crystal	space group	functional	density of electronic states at εF [per eV per atom]
ScTiSnN	P63mc	r²SCAN	0.46